DFT results

Task: estimate the vdW-DF2 result for the $\mathrm{Pb_{Bi}}$ defect in Sc$_4$BiAs$_2$ [P2$_1$/m] (1 in 4).
Answer: DOS within ~0.4 eV of E$_F$ 0.687 states/eV per atom

Task: estimate the DFT-PBEsol result for Mg$_2$Zn$_3$SSe$_4$ [P1].
Answer: mean atomic volume 23.1 Å^3/atom

Task: estimate the rVV10 result for the $\mathrm{In_{Pd}}$ defect in TiPd$_2$ [I4/mmm] (1 in 18) (remark: doubtful: it includes the strain energy of another functional's geometry).
Answer: substitution energy 0.04 eV

Task: estimate the SevenNet-l3i5 (machine-learned potential) result for the $\mathrm{H_{N}}$ defect in hexagonal tricobalt nitride (1 in 6).
Answer: substitution energy 0.17 eV

Task: estimate the r²SCAN+rVV10 result for Pt$_2$SSe$_2$Te [P2$_1$].
Answer: mean atomic volume 23.8 Å^3/atom

Q: What does DFT-HSE06 give for the (010) surface of Mn$_5$FeCo$_6$ [Cmmm] (17.9 Å film) (remark: doubtful: it includes the strain energy of another functional's geometry)?
A: The surface energy σ is 1.26 J m-2.

Task: estimate the DFT-PBEsol result for CeTeCl [P4/nmm].
Answer: DOS within ~0.2 eV of E$_F$ 2.866 states/eV per atom, electron spin polarization in an energy window around E$_F$ 98.52 % and maximum local spin moment 0.952 μ_B

Q: What does MACE-MPA-0 (machine-learned potential) give for La$_3$Ag$_4$Sn$_2$Ge$_2$ [C2/m] (remark: without LO-TO splitting)?
A: The highest Γ-point phonon frequency is 197 cm^-1.

Task: estimate the DFT-HSE06 result for the $\mathrm{Re_{Mo}}$ defect in Hf$_2$MoFe$_3$ [R$\bar{3}$m] (1 in 4) (remark: not the ground state).
Answer: DOS within ~0.4 eV of E$_F$ 0.444 states/eV per atom, electron spin polarization in an energy window around E$_F$ 20.24 %, net spin magnetisation per cell 23.37 μ_B and maximum local spin moment 2.782 μ_B

Task: estimate the DFT-PBEsol result for the (10$\bar{1}$0) surface of LaIrAl [P$\bar{6}$2m] (6.1 Å film).
Answer: calculated band gap E$_g$ 0.00 eV

Q: What does DFT-HSE06 give for the $\mathrm{Au_{Zn}}$ defect (site 2 of 2) in CdZn$_2$S$_3$ [P6$_3$mc] (1 in 16) (remark: doubtful: the run may have ended in a false, metastable or unconverged electronic or spin state)?
A: The calculated maximum bandgap in the neighbourhood of the Fermi energy is 2.204 eV, the net spin magnetisation per cell is 0.000 μ_B and the maximum local spin moment is 0.000 μ_B.

Task: estimate the DFT-PBEsol result for the neutral $\mathrm{V_{Ru}}$ defect (next to 1 Ag, 7 Al, 2 Co and 4 Ru) in Ru$_3$CoAgAl$_5$ [Cm] (30-atom cell).
Answer: DOS within ~0.4 eV of E$_F$ 0.571 states/eV per atom, electron spin polarization in an energy window around E$_F$ -24.91 %, net spin magnetisation per cell 6.298 μ_B and maximum local spin moment 1.784 μ_B

Q: What does TPSS give for Mg$_3$PdAl$_3$SnGe [P$\bar{6}$]?
A: The DOS within ~0.4 eV of E$_F$ is 0.253 states/eV per atom.

Task: estimate the DFT-HSE06 result for the (001) surface of lutetium orthoaluminate perovskite (10.2 Å film).
Answer: E$_{vac}$ − E$_{CBM}$ 2.24 eV

Task: estimate the r²SCAN+D3(BJ) result for an atomically thin sheet of VSnSSe$_3$ [Pm] (1 layer).
Answer: cleavage energy E$_{cl}$ 0.35 J m-2

Task: estimate the DFT-HSE06 result for the (110) surface of FrRbMnF$_6$ [F$\bar{4}$3m] (9.4 Å film).
Answer: valence band maximum below the vacuum level 9.28 eV

Q: What does r²SCAN+D3(BJ)-ATM give for Ti$_3$Se [Cmcm]?
A: The DOS within ~0.2 eV of E$_F$ is 0.697 states/eV per atom.

Task: estimate the HSE12s+SOC result for AlB2P2As [C2].
Answer: calculated band gap E$_g$ 1.26 eV

Task: estimate the r²SCAN+SOC result for the $\mathrm{Rb_{Ba}}$ defect in BaPtZn [P6$_3$/mmc] (1 in 8).
Answer: substitution energy 1.55 eV

Q: What does HISS give for the neutral $\mathrm{V_{Np}}$ defect in neptunium diboride [P6/mmm] (24-atom cell)?
A: The DOS within ~0.4 eV of E$_F$ is 0.337 states/eV per atom, the electron spin polarization in an energy window around E$_F$ is 4.48 %, the net spin magnetisation per cell is 3.443 μ_B and the maximum local spin moment is 2.915 μ_B.

Q: What does DFT-HSE06 give for the neutral $\mathrm{H_{i}}$ defect in CoNiAs [P$\bar{6}$2m] (27-atom cell, from the pure elements) (remark: doubtful: it includes the strain energy of another functional's geometry)?
A: The formation energy E$_f$ is 0.46 eV.

Task: estimate the r²SCAN+SOC result for the (11$\bar{2}$0) surface of ZrTiPt$_2$Si$_2$ [R3m] (8.4 Å film) (remark: doubtful: it includes the strain energy of another functional's geometry).
Answer: surface energy σ 2.17 J m-2

Q: What does DFT-r2SCAN give for CdSnAsP [I2$_1$2$_1$2$_1$]?
A: The ΔE$_f$ is -0.16 eV/atom.

Task: estimate the MACE-MPA-0 (machine-learned potential) result for ZrCoNiZn [F$\bar{4}$3m].
Answer: lowest Γ-point phonon frequency excluding acoustic modes (imaginary reported as negative) 164.9 cm^-1

Task: estimate the DFT (LDA) result for the neutral $\mathrm{V_{As}}$ defect (site 2 of 2) in Y$_6$As$_3$TeS$_2$ [C2/m] (36-atom cell, from the pure elements) (remark: doubtful: it includes the strain energy of another functional's geometry).
Answer: formation energy E$_f$ 4.09 eV

Q: What does DFT (LDA) give for Y$_2$Ir$_3$Rh [R$\bar{3}$m]?
A: The ΔE$_f$ is -0.81 eV/atom.

Q: What does DFT-r2SCAN give for Ba$_3$Zn$_4$Si$_4$ [C2/m]?
A: The a-axis length is 6.487 angstrom, the unit cell dimension b is 25.02 angstrom and the lattice parameter c is 4.376 angstrom.

Q: What does GAM give for the (010) surface of CuGe$_2$P$_3$ [Cc] (11.3 Å film) (remark: doubtful)?
A: The workfunction is 4.70 eV.

Q: What does MACE-MPA-0 (machine-learned potential) give for TiCoNiGa [F$\bar{4}$3m]?
A: The lowest Γ-point phonon frequency excluding acoustic modes (imaginary reported as negative) is 164.1 cm^-1.

Q: What does DFT-PBEsol give for the (100) surface of Na$_2$CdTiO$_4$ [I$\bar{4}$] (5.1 Å film)?
A: The calculated band gap E$_g$ is 2.36 eV.

Task: estimate the SevenNet-0 (machine-learned potential) result for the neutral $\mathrm{Hf_{i}}$ defect in HfIrGa$_5$ [P4/mmm] (28-atom cell, from the pure elements) (remark: doubtful: it relaxed to a cell whose proportions differ from the given one's by over 8%).
Answer: formation energy E$_f$ -0.46 eV

Q: What does evGW@r²SCAN give for SSe4TeY4 [Cm, no. 8]?
A: The calculated band gap E$_g$ is 2.56 eV.